[r²SCAN+rVV10] zero-bias junction of FE Hf₀.₅Zr₀.₅O₂(001) (Pca2_1) with Hf-terminated HfN(111) on both sides, 8 cation planes thick, ordered alloy, rock-salt HfN strained to fit the film, abrupt single-domain model, polarization counted from cubic fluorite, polarized from bottom to top, with one O moved from the film's outermost layer into the electrode at the bottom interface, one per 79 Å², neutral cell, planes counted from the interface that the polarization points away from (remark: not checked against measurements; the electrode is strained by up to 5.3%; the film became distorted at an interface): DOS(E_F) of cation plane 1 = 0.26 per eV per cation, DOS(E_F) of cation plane 2 = 0.019 per eV per cation, DOS(E_F) of cation plane 3 = 0.0016 per eV per cation, DOS(E_F) of cation plane 4 = 0.00031 per eV per cation, DOS(E_F) of cation plane 5 = 0.0010 per eV per cation, DOS(E_F) of cation plane 6 = 0.016 per eV per cation
[RPBE//rev-vdW-DF2] the reaction SiH2I2* → SiH2I* + I* on Si-terminated IrSi(011) (axes b < a < c) precovered with 4.4 PF3 per nm², 1.57 nm² cell (remark: not checked against measurements; an adsorbed state may be short-lived): reaction energy at infinite separation of the adsorbed species = 0.94 eV
[transition-state theory on r²SCAN+rVV10] clean InN(101̄0) surface, reaction AlCl3(g) → AlCl2* + Cl* (dissociative adsorption; AlCl2 goes to the N atom and Cl to the In atom) at two bonded surface atoms (bare In and bare N), slab model with a 1.61 nm² lateral cell (remark: this method missed its lab check on barriers; the saddle may be that of another motion): log10 of the surface reaction rate constant in s⁻¹, starting from the adsorbed state, at 400 °C = 8.8, log10 of the surface reaction rate constant in s⁻¹, starting from the adsorbed state, at 550 °C = 9.5, log10 of the surface reaction rate constant in s⁻¹, starting from the adsorbed state, at 700 °C = 10.0
[rev-vdW-DF2] CoSi₂(110), Co/Si-terminated: Si₂Cl₆* → 2 SiCl₃* (remark: not checked against measurements): reaction energy at infinite separation of the adsorbed species = -1.60 eV
[r²SCAN+rVV10] 6L-WSe₂, AbA CaC AbA CaC AbA BcB stacked, stacking order: bottom → top, anions: uppercase: distance between neighboring atomic planes at the interface of layers 1 and 2 from the bottom = 3.274 Å, distance between neighboring atomic planes at the interface of layers 2 and 3 from the bottom = 3.265 Å, distance between neighboring atomic planes at the interface of layers 3 and 4 from the bottom = 3.264 Å, distance between neighboring atomic planes at the interface of layers 4 and 5 from the bottom = 3.265 Å, distance between neighboring atomic planes at the interface of layers 5 and 6 from the bottom = 3.275 Å
[r²SCAN+rVV10] hydroxylated α-cristobalite SiO₂(101) (single silanols, 4.9 OH/nm²), band of the Si-O stretch of O bonded to Hf and Si (mixed with the Hf-O stretch of O bonded to Hf and Si; one mode per cell) at the reacting site after the step O-HfI3* + H → O-HfI2* + HI (earlier: HfI4 binds at O-H and loses I as HI), computational cell 1.6 nm² in area (remark: not checked against measurements; the product may have lower forms): per-cell infrared absorption intensity for light polarized normal to the surface = 340 km/mol
[DFT-r2SCAN] Zn2SnO4 in P4122, K on Zn's site, on the 4c site with 4 O neighbours at a mean 1.99 Å: nearest-neighbour K–O distance, charge state 0 = 2.30 Å, distance of the K atom from the lattice site, charge 0 = 0.11 Å, nearest-neighbour K–O distance, charge state -1 = 2.30 Å, distance of the K atom from the lattice site, charge -1 = 0.03 Å
[DFT-r2SCAN] amorphous Ga-Zn oxide (Ga:Zn = 1:1), Zn atom (bonded to 3 O; to 4 O without the defect; 1.69 Å from the defect) at an O vacancy with one H 2.4 Å away (charge -1; as H on metal; the missing O was bonded to 1 Ga and 2 Zn; the metals nearest to the vacant site are Ga at 1.4 Å, Zn at 1.6 Å, Zn at 1.7 Å, Ga at 3.3 Å and Ga at 3.4 Å) (remark: not checked against measurements; a learned potential made the glass; metals trap two of the electrons; without the cell's charged background, about 0.2 eV higher per unit of positive charge; with the core hole its sign may differ): Zn 1s binding energy shift in the initial-state approximation, relative to the Zn mean in the pristine film = 0.44 eV, ΔE_B(Zn 1s, initial state) with respect to the same site in the defect-free cell = 0.67 eV
[rev-vdW-DF2] pristine ZrN(100), ordered monolayer of the amine C8H19N (R-NH2 → RNH2*, R = octyl), molecular coverage 3.82 nm⁻², 2 per periodic cell: no. of gauche bonds in tails = 0 per cell, number of adsorbate–surface bonds averaged over the molecules = 1 per molecule, average N–Zr bond length (molecule–surface) = 2.46 Å
[RPBE//rev-vdW-DF2] SiCl₄* → SiCl₃* + Cl* step on Si-terminated NiSi₂(111) at a CH₂CHCH₂ precoverage of 5.2 nm⁻², slab area 1.15 × 10⁻¹⁴ cm² per cell (remark: the surface itself rearranges; the layer has a lower arrangement that the search missed; the search may have missed a lower arrangement of the layer; the barrier may be too low, as DFT didn't follow the whole path; the reactant is unbound in this method, so this means little): transition-state energy relative to the adsorbed reactant = 2.86 eV
[DFT-HSE06] 4H-SiC, vacancy-Cl pair (V(Si)–Cl(C)), ground-state structure at each charge state q (remark: not checked against measurements): lowest principal value of the force dipole tensor at defect charge q = 0 (positive when it dilates the crystal) = 7.2 eV, intermediate eigenvalue of the elastic dipole tensor in charge state 0 (positive for lattice expansion) = 11.2 eV, highest principal component of the elastic dipole tensor, P_max (charge state 0, positive for expansion of the host) = 15.0 eV
[HSE06 (relaxed in HSE06) + transition-state theory with r²SCAN prefactors] substitutional F on the O site in amorphous In-Ga-O (In:Ga = 1:5), site average (remark: a learned potential made the glass; not checked against measurements; a lower hop is often missed; one hop doesn't show how mobile it is): log10 of the lowest-barrier hop rate per second, charge +1, F moving to another site, at 100 °C = -5.8, log10 of the lowest-barrier hop rate per second, charge +1, F moving to another site, at 250 °C = -0.4, log10 of the lowest-barrier hop rate per second, charge +1, F moving to another site, at 400 °C = 2.5
[HSE06 on r²SCAN geometries] non-crystalline In–Ga–Zn oxide with [In]:[Ga]:[Zn] = 2:1:2, Ga atom (bonded to 4 O; 3.30 Å from the defect) at an O vacancy with one H 2.9 Å away (charge -1; as H on metal; the missing O was bonded to 2 Ga and 1 Zn; the metals nearest to the vacant site are In at 2.1 Å, In at 2.1 Å, Zn at 2.2 Å, Zn at 3.3 Å and Ga at 3.4 Å) (remark: such values missed their lab check; a learned potential made the glass; it may ionize in a larger cell; metals trap two of the electrons, and in HSE06 such forms are almost never as stable as charge +1; includes a lasting rearrangement of the glass): quadrupole interaction constant C_Q of the ⁷¹Ga nucleus = -20.4 MHz
[r²SCAN+rVV10] hydroxylated m-HfO₂(001) surface with 7.6 nm⁻² of bridging OH, reaction O-H* + O-AlMe2* → (O)2AlMe* + CH4 (later ligand exchange; following O-H* + AlMe3 → O-AlMe2* + CH4; the grafted Al is bonded to two O and one OH of the surface), simulation box cross-sectional area: 1.06 nm2: ΔZPE of the activation barrier = -0.10 eV
[rev-vdW-DF2] S out-diffusion at Si-terminated ZrSi₂(021), axes c < a < b, 1.6 S atoms/nm², from its most stable site 2.58 to 5.16 Å deep to that up to 2.58 Å deep (remark: not checked against measurements; metastable, as a structure with a displaced host atom lies over 1 eV lower; a lower route may have been missed; the saddle leads to a state with a displaced host atom; not the effective barrier, as the route passes a lower minimum that would trap the atom): saddle-point energy relative to the initial site, ZPE not included = 0.11 eV
[DFT-r2SCAN] amorphous In-Ga-Zn oxide (In:Ga:Zn = 1:1:2), O atom (bonded to 2 In and 2 Zn; 3.62 Å from the defect) at interstitial H (charge +1; as a hydroxyl; nearest metals Zn at 2.4 Å, In at 2.6 Å, In at 2.7 Å, Zn at 2.9 Å and Zn at 3.0 Å) (remark: not checked against measurements; a learned potential made the glass; without the cell's charged background, about 0.2 eV higher per unit of positive charge; with the core hole its sign may differ): O 1s binding energy shift in the initial-state approximation, relative to the O mean in the pristine film = 0.11 eV, ΔE_B(O 1s, initial state) with respect to the same site in the defect-free cell = 0.11 eV